Computed values

SiC [F-43m], glide on (111) with slip vector 1/2[1-10], on the shuffle plane, 3% out-of-plane stretch, constant-stress work term included; r²SCAN (remark: not checked against measurements); unstable stacking fault energy (also relaxed sideways) 3682 mJ/m²; fraction of the slip at the energy's maximum (also relaxed sideways) 0.5
RuAl [Pm-3m], slip by [001] on (110); LDA on r²SCAN geometries (remark: not checked against measurements); unstable stacking fault energy (relaxed only along the normal) 1255 mJ/m²
IrAl [Pm-3m], glide on (110) with slip vector 1/2[1-11], ε_zz = +3% (z ∥ plane normal), enthalpy at the corresponding fixed σ_zz; LDA on r²SCAN geometries (remark: not checked against measurements; the energy rises all the way to the end); unstable stacking fault energy (relaxed only along the normal) 984 mJ/m²
BN [F-43m], glide on (111) with slip vector 1/2[1-10], on the shuffle plane, hole density n_h = 10×10²⁰ /cm³ (free carriers); LDA on r²SCAN geometries (remark: not checked against measurements); unstable stacking fault energy (relaxed only along the normal) 7133 mJ/m²
AlAs [F-43m], glide on (111) with slip vector 1/2[1-10], shuffle plane, n-type with a carrier density of 2×10²⁰ cm⁻³; PBEsol on r²SCAN geometries (remark: not checked against measurements); unstable stacking fault energy (also relaxed sideways) 872 mJ/m²
CdS [F-43m], glide on (111) with slip vector 1/2[1-10], shuffle-set slip; LDA on r²SCAN geometries (remark: not checked against measurements); unstable stacking fault energy (relaxed only along the normal) 552 mJ/m²
W [Pm-3n], shear displacement by [100] across the (011) plane, cut between adjacent atomic planes with a spacing of 0.89 Å; r²SCAN (remark: not checked against measurements); unstable stacking fault energy (relaxed only along the normal) 2901 mJ/m²; fraction of the slip at the energy's maximum (relaxed only along the normal) 0.5; greatest restoring stress (relaxed only along the normal) 31.49 GPa
InAs [P63mc], glide on (10-10) with slip vector 1/3[-12-10], cut between adjacent atomic planes with a spacing of 2.49 Å; PBEsol on r²SCAN geometries (remark: not checked against measurements); unstable stacking fault energy (also relaxed sideways) 709 mJ/m²
ZnTe [F-43m], slip by 1/2[110] on (001), between atomic planes 1.53 Å apart; LDA on r²SCAN geometries (remark: not checked against measurements); unstable stacking fault energy (relaxed only along the normal) 1465 mJ/m²
InSb [F-43m], slip by 1/2[1-10] on (111), in the shuffle set, under 3% compressive strain along the plane's normal, counting the work against that constant stress; r²SCAN (remark: not checked against measurements); unstable stacking fault energy (also relaxed sideways) 629 mJ/m²; fraction of the slip at the energy's maximum (also relaxed sideways) 0.5
NiGe [Pnma], slip by [010] on (101), between atomic planes 1.47 Å apart, axes b < a < c; RPBE on r²SCAN geometries (remark: not checked against measurements); unstable stacking fault energy (relaxed only along the normal) 1045 mJ/m²
AlN [P63mc], slip by 1/3[1-100] on (0001), in the glide set, with 2×10²⁰ free electrons per cm³; LDA on r²SCAN geometries (remark: not checked against measurements); unstable stacking fault energy (relaxed only along the normal) 2442 mJ/m²; fault energy after the whole slip (relaxed only along the normal) 148 mJ/m²
CdTe [F-43m], glide on (111) with slip vector 1/2[1-10], shuffle plane, n-type with a carrier density of 10×10²⁰ cm⁻³; HSE06 on r²SCAN geometries (remark: not checked against measurements); unstable stacking fault energy (relaxed only along the normal) 375 mJ/m²
Ge [Fd-3m], glide on (111) with slip vector 1/2[1-10], shuffle-set slip; LDA on r²SCAN geometries (remark: not checked against measurements); unstable stacking fault energy (also relaxed sideways) 1160 mJ/m²
BAs [F-43m], slip by 1/6[11-2] on (111), in the glide set, under 3% compressive strain along the plane's normal, counting the work against that constant stress; LDA on r²SCAN geometries (remark: not checked against measurements); unstable stacking fault energy (relaxed only along the normal) 2668 mJ/m²; fault energy after the whole slip (relaxed only along the normal) 88.6 mJ/m²
V [Im-3m], glide on (112) with slip vector 1/2[11-1]; PBEsol on r²SCAN geometries (remark: not checked against measurements); unstable stacking fault energy (relaxed only along the normal) 856 mJ/m²